Simulation summary

At the transition-state theory on r²SCAN+rVV10 level, the reaction [C5H13O2Si]* + Mo(PhEt)2 → [C5H13O2Si]Mo(PhEt)* + PhEt (Mo(PhEt)2 = bis(ethylbenzene)molybdenum) at a full inhibitor layer of trimethoxy(propyl)silane (bound by Si(nPr)(OMe)3 + H* → SiC5H13O2* + CH4O; 2.8 per nm²) on amorphous SiO2 with 4.1 OH/nm² (at a gas pressure of 10 Pa, in a 1.45 nm² simulation cell) (remark: not checked against measurements; from a constrained structure, not a true saddle; one patch of a glass that a learned potential made; the slab has a lower form; with estimated vibrations) shows an Arrhenius activation energy referenced to the adsorbed state at 250 °C of 2.94 eV, a log10 of the prefactor of the reaction from the adsorbed state in s⁻¹ at 250 °C of 12.7, a log10 of the rate constant from the adsorbed state in s⁻¹ at 250 °C of -15.6 and a base-10 logarithm of the reactive sticking coefficient, 250 °C of -28.2.